First-principles data

Task: estimate the PBE result for YSc2In2N5 (space group Cm) (-2% biaxial strain in the (001) plane).
Answer: lattice parameter a 10.72 Å, lattice parameter b 3.246 Å, c lattice constant 8.105 Å, mass per unit volume 6.359 g/cm3, mean nearest-neighbour distance 2.269 Å and minimum first-shell coordination distance d_min of N 2.234 Å